Computed values

otherwise clean GaN(11-20), reaction Cl* + H* → HCl(g) (recombinative desorption) at two bonded surface atoms (Ga-Cl and N-H), 1.14 nm² cell by ωB97M-V//r2SCAN+rVV10 (remark: not checked against measurements; other bonds change too) -> energy change of reaction, final state = separated products 2.45 eV, E_rxn, adsorbed final state, no desorption 2.00 eV, ΔE_des of the gaseous product 0.45 eV
unsupported 6-cation-layer ZrO2 (101) slab cleaved from the tetragonal P42/nmc phase, indices referred to a 3.6 × 3.6 × 5.2 Å cell, clean surfaces, 2 Sc substituting for Zr and 1 O vacancy per 45 Å² surface cell, dopants in the second cation layer from the surface by r2SCAN+rVV10 (remark: not checked against measurements; the doped film is only metastable) -> mean bond-vector displacement upon doping in cation plane 1 from the face nearest the dopants 0.52 Å, mean bond-vector displacement upon doping in cation plane 2 from the face nearest the dopants 0.30 Å, mean bond-vector displacement upon doping in cation plane 3 from the face nearest the dopants 0.09 Å, mean bond-vector displacement upon doping in cation plane 4 from the face nearest the dopants 0.02 Å, mean bond-vector displacement upon doping in cation plane 5 from the face nearest the dopants 0.01 Å, mean bond-vector displacement upon doping in cation plane 6 from the face nearest the dopants 0.03 Å
amorphous In2O3, In atom (bonded to 5 O; to 6 O without the defect; 2.52 Å from the defect) at an O vacancy (charge +2; the missing O was bonded to 3 In; nearest metals In at 2.1 Å, In at 2.2 Å, In at 2.5 Å, In at 3.4 Å and In at 3.8 Å) by HSE06 on r2SCAN geometries (remark: such values missed their lab check, which had only other elements; a learned potential made the glass) -> ¹¹⁵In C_Q 293 MHz
glassy As2Se3, one CO molecule, at the bottleneck in one periodic cell, closest contact 2.96 Å between O of the gas and As of the glass, opening centred 1.31 Å from the nearest atom of the undisturbed structure by PBE0-D3(BJ) on r2SCAN+rVV10 geometries (remark: not checked against measurements; a learned potential made the glass; a lower path may be missing) -> energy barrier for permeation from the gas phase to the highest saddle point on the most favourable path through the glass 0.76 eV, bottleneck energy of the easiest diffusion path through the glass, relative to the most stable site 0.95 eV
amorphous Ga-Zn oxide (Ga:Zn = 1:5), Zn atom (bonded to 4 O at 1.91 to 2.08 Å), defect-free, quenched sample 3 by r2SCAN meta-GGA (remark: such values missed their lab check; a learned potential made the glass) -> electric quadrupole interaction constant C_Q(⁶⁷Zn) -21.5 MHz, EFG asymmetry parameter η 0.49
monoclinic HfO2 in P21/c, S on O's site next to a vacancy of O, charge -2, on the O site with 3 Hf at 2.04 to 2.14 Å, atom: Hf with 5 O at 2.08 to 2.24 Å and 1 S at 2.41 Å, 2.1 Å from the defect by r2SCAN meta-GGA -> Hf Bader charge q (ground state) 2.16 e, Hf Bader charge variation ΔQ with respect to the perfect lattice -0.49 e
Pt in Fm-3m, suspended (111)-oriented film, 0.68 nm in thickness,, 3 atomic layers thick, top surface covered by an ordered nitrogen overlayer at 7.5 atoms nm⁻², T = 300 K, current ∥ [10-1] by DFT (PBEsol) (remark: not checked against measurements; the adsorbed layer is unstable against desorbing as molecules) -> width-normalised Sharvin conductance GSh/W 8.17 G₀/nm, conductance per unit cross-section in the ballistic limit 0.933 ×10¹⁵ S/m², ballistic conductance per area normalized to the bulk value 0.436, bulk-normalized conductivity (CRTA, same τ as bulk) 0.268, ballistic conductance normalized to the clean-film value in the same crystallographic direction 0.488
4H-SiC, nearest-neighbor Si(C)–Si(C) pair, 4H polytype, charge +1, spin 1/2, on the hexagonal site of C and the hexagonal site of C, about Cs symmetry, nucleus: C with 4 Si at 1.81 to 1.92 Å, 3.21 Å from the atom with the most spin by HSE06 hybrid DFT -> ¹³C Fermi contact term a 1.04 MHz, dipolar ¹³C hyperfine coupling constant T (A∥ = a_iso + 2T) 2.68 MHz, spin density integrated over the atom's Voronoi cell 0.021 electrons, Ns↑ − Ns↓ in the atom's PAW sphere 0.001 electrons, p-orbital spin population in the atom's PAW sphere 0.012 electrons
diamond-cubic Ge in Fd-3m, nearest-neighbor P(Ge)–O(i) pair, at the measured lattice, charge +1, Cs symmetry, local vibrational mode: the 2nd highest of 4 by HSE06 hybrid DFT -> ω_harm (64-site cell, 1 k-point) 444 1/cm
cubic InP in F-43m, Cu(In), spin state with total moment 1 μB for defect charge -1 and 0 μB for defect charge -2 by r2SCAN meta-GGA (remark: such energies were too low in their lab check) -> vertical emission energy for recombination of a conduction band electron with the defect in charge state -1 0.39 eV, vertical defect-to-conduction-band transition energy, initial charge -2 0.57 eV, vertical emission energy for radiative hole capture at charge state -2 0.46 eV, vertical photoionization energy for hole emission from charge state -1 0.64 eV
t-phase HfO2 (space group P42/nmc) with 12.5 cation% Al and 6.25 cation% Mo, fully relaxed Hf26Al4Mo2O64 supercell, one special quasi-random structure by r2SCAN+rVV10 (remark: the tetragonal cell is distorted, and is tetragonal only on average) -> effective number of nearest neighbors of Al 4.5, mean bond distance of Al to its bonded neighbours 1.847 Å, effective number of nearest neighbors of Hf 6.4, mean bond distance of Hf to its bonded neighbours 2.121 Å, effective number of nearest neighbors of Mo 4.9, mean bond distance of Mo to its bonded neighbours 1.873 Å
Ir(111) (clean), band of the rock of CH3 bonded to Al (mixed with the Al-C stretch of CH3 bonded to Al; 2 modes per cell) at the reacting site before the step Cl* + AlMe2* → AlMe2Cl (earlier: AlMe2Cl monomer dissociates at its bond to Cl), cell area 1.0 nm² by DFT (PBEsol) (remark: not checked against measurements) -> absolute IR intensity A per cell (E-field perpendicular to the surface) 1.6 km/mol
WO(CH3O)2F2 + CH3OH → WO(CH3O)3F + HF (gas-phase protonolysis) by ωB97M-V//ωB97X-D3(BJ) (remark: this method missed its lab check on activation energies; the saddle lies below the separated products) -> H(TS) − H(separated reactants) at 298 K on the singlet (S = 0) surface -12.2 kJ mol⁻¹
the aqueous cleavage of the Hf-N bond of Hf(NH2)3-NHHf(NH2)3 (a cluster model of a nitrogen-rich nitride of Hf) by HF2⁻, 3 further explicit waters, etchant at 1 mol/L, a path on which the metal first binds the new group by LC-ωPBE-D3(BJ)/SMD//B3LYP-D4 (remark: this method missed its lab check; includes the metal's uptake of water; the metal may hold too few waters; forms with a further bridge, which can be much lower, were left out) -> G(TS4) − G(separated reactants) for H transfer at 25 °C -410.6 kJ mol⁻¹, Gibbs energy of the fourth intermediate relative to the separated reactants, with the bond whole and a new group other than water on the metal, 25 °C -428.5 kJ mol⁻¹, Gibbs free energy of the fifth transition state (Hf–N bond cleavage) relative to the separated reactants at 25 °C -393.4 kJ mol⁻¹
product complex of the gas-phase reaction MoH2Cp2 + Si(NH2)4 → MoH2(NH2)Cp + Si(NH2)3(cyclo[CHCHCHCHCH]), singlet; second reactant: a molecular model of an amino group; surface modeled: silicon nitride by PW6B95-D3(BJ)//ωB97X-D3(BJ) (remark: not checked against measurements) -> 298 K enthalpy referenced to the isolated reactants 181.4 kJ mol⁻¹
CuCl + HBr → CuBr + HCl (gas-phase protonolysis) by r2SCAN-D4//ωB97X-D3(BJ) (remark: the same calculation in ωB97M-V missed its lab check on transition metals' reaction enthalpies) -> enthalpy change of the reaction at 298 K -22.6 kJ mol⁻¹
gas-phase reaction Cu(acac)2 + SiH2Cl2 → Cu(SiHCl2)(acac) + Hacac, Hacac: acetylacetone (enol), acac: acetylacetonate by ωB97X-D3(BJ) -> reaction entropy ΔSr (298 K, 1 bar) 41.4 J/(mol K), ZPE correction to ΔH_rxn 5.1 kJ mol⁻¹
w-InN, Hf(In), net charge +1 e by r2SCAN meta-GGA -> Hf self-force constant along the softest principal axis 24.4 eV/Å², middle eigenvalue of the on-site force-constant matrix of Hf 26.4 eV/Å², on-site spring constant k_max of hafnium in the direction of greatest stiffness 26.4 eV/Å²
PtAl2 in Fm-3m, Ti(Pt) by PBEsol on r2SCAN geometries (remark: not checked against measurements) -> heat of solution of titanium (references: bulk Ti and bulk Pt) 4.35 eV
beta-Ga2O3 in C2/m, Mn(Ga), charge -1, spin 5/2, on the Ga site with 6 O at a mean 2.00 Å, about Cs symmetry, nucleus: Mn with 6 O at 2.06 to 2.25 Å, part of the defect and with the most spin by PBEsol on HSE06 geometries -> spin density integrated over the atom's Voronoi cell 4.467 electrons
the aqueous oxidation of the Si-Si bond of SiH(OH)2-SiH3 (a cluster model of silicon) by H2O2 with NH3, 3 further explicit waters, etchant at 1 mol/L, its parts already together, multistep oxidation by LC-ωPBE-D3(BJ)/SMD//B3LYP-D4 (remark: this method missed its lab check; the change with temperature is unreliable) -> log10 of the Eyring rate constant per bond (s⁻¹) at 80 °C and 1 M preassociated etchant 1.5
Si3N4 on the polar faces of GaN, N atom (bonded to 3 Ga at 1.87 to 1.88 Å; 3.6 Å from the defect's centre; 0.8 Å into the GaN from the interface at the N face (000-1) of GaN) at a Si dangling bond (backed by three N) (charge 0; spin moment 1 μB; 1.0 Å into the amorphous Si3N4 from the interface at the N face (000-1) of GaN) in a stack by PBEsol ΔSCF on HSE06 geometries (remark: atoms' shifts narrowly missed their lab check; one small model of the interface; the mean of any spin-split line) -> N 1s binding energy shift with respect to the same atom without the defect 0.00 eV
hydroxylated rutile SnO2(110), with 4.7 terminal OH and 4.7 bridging OH per nm², ordered monolayer of the aminosilane C12H29NSi (O-H* + R-SiMe2(NMe2) → O-SiMe2R* + HNMe2, R = octyl) by r2SCAN+rVV10 on rev-vdW-DF2 geometries (remark: not checked against measurements; sensitive to the slab's thickness; a small difference, which magnifies errors) -> ΔE_rxn per additional molecule for a coverage change from 2.33 to 3.11 nm⁻² (exothermic if negative) 0.5 eV
wurtzite AlN, nearest-neighbor Si(Al)–v(N) pair, q = -3, S = 1/2, approximate Cs symmetry by DD-PBE0 on HSE06 geometries -> total net spin on aluminum atoms 0.26 electrons, total net spin on nitrogen atoms 0.34 electrons, total net spin on silicon atoms 0.40 electrons
AlH(CH3)Cl* dissociation to AlH(CH3)* + Cl* on the RuAl(110) surface exposing both Al and Ru by harmonic transition-state theory on rev-vdW-DF2 (remark: this method missed its lab check on barriers) -> log10(kf/s⁻¹) at 200 °C 11.7, log10(kf/s⁻¹) at 300 °C 11.9, log10(kf/s⁻¹) at 400 °C 12.0, log10 of the reverse reaction rate per site in s⁻¹ at unit coverages and 300 °C 10.4, log10 of the fraction of gas-phase collisions with the surface that lead to reaction at 300 °C 0.0
bare Pd(111), surface Pd atom (bonded to 9 Pd, and to Cl of the adsorbate; level with the adsorbate-free surface's top heavy atom; one of 2 alike) beside intact adsorbed MoO2Cl2, coverage 0.95 per nm² by r2SCAN on r2SCAN+rVV10 geometries (remark: at best metastable, as a reacted form is lower) -> ground-state q_Bader(Pd) 0.08 e, Bader atomic charge q(Pd) in the core-hole final state, hole charge counted 0.24 e
gaseous SnF4(C2H4), name: (ethylene)tetrafluorotin by B2GP-PLYP-D3(BJ)//ωB97X-D3(BJ) (remark: not checked against measurements) -> adiabatic electron affinity (anion is a weakly bound complex of fragments) 2.23 eV, vertical detachment energy (VDE) of the anion as a loosely bound fragment complex 3.90 eV
amorphous In-Ga oxide (In:Ga = 1:1), In atom (bonded to 5 O; to 4 O without the defect; 2.58 Å from the defect) at interstitial H (charge +1; as a hydroxyl; nearest metals In at 2.6 Å, In at 2.6 Å, In at 3.0 Å, In at 3.4 Å and In at 3.4 Å) by r2SCAN meta-GGA (remark: such values missed their lab check, which had only other elements; a learned potential made the glass) -> ¹¹⁵In C_Q -331 MHz, EFG asymmetry parameter η 0.16
TiN in Fm-3m, random distribution of B on the N sublattice, c = 2.9/100 per lattice site, or 6% relative to N sites only by DFT (PBEsol) -> root-mean-square displacement of atoms from their ideal lattice positions 0.02 Å, largest principal strain against the perfect crystal at equal volume, in any cell, uncertain by up to 2 points 0.1 %
an N dangling bond (backed by three Ga) with Se in place of the N near the interface of Al2O3 on Al0.25Ga0.75N(0001), 1.2 Å into the Al0.25Ga0.75N from interface 2, the N face, (000-1), of Al0.25Ga0.75N against Al2O3 by HISS (remark: one site in one model; shallow levels aren't counted) -> equilibrium defect charge state across the full band gap of Al0.25Ga0.75N 0.00 e
transition state in the aqueous cleavage of the B-F bond of [BF3-F]⁻ by water (helped by HF), 3 further explicit waters, etchant at 1 mol/L, direct path with no adduct; at this point: B-O forms, B-F breaks and 3 H transfers by ωB97M-V/SMD//B3LYP-D4 -> B-F WBO (bond to leaving group) 0.15, IAO atomic charge at the B centre 1.15 e, IAO partial charge of the leaving fluorine atom -0.59 e, B-O Wiberg bond order (forming bond) 0.14
the aqueous cleavage of the Si-O bond of Si(OH)2F-OH by F⁻ with NH4⁺, 3 further explicit waters, etchant at 1 mol/L, its parts already together, associative path by PBE0-D3(BJ)/SMD//B3LYP-D4 (remark: this method missed its lab check) -> relative Gibbs energy of the pre-reactive complex (25 °C, separated reactants as zero) -4.2 kJ mol⁻¹, free energy of the Si–F bond-forming transition state TS1 relative to the isolated reactants at 25 °C 25.3 kJ mol⁻¹, Gibbs free energy at 25 °C of adduct intermediate Int1 referenced to the infinitely separated reactants 1.5 kJ mol⁻¹, Gibbs energy of the third activated complex (breaking of the Si-O bond and transfer of H) minus that of the separated reactants at 25 °C 49.5 kJ mol⁻¹, ΔGPC relative to isolated reactants (T = 25 °C) 8.6 kJ mol⁻¹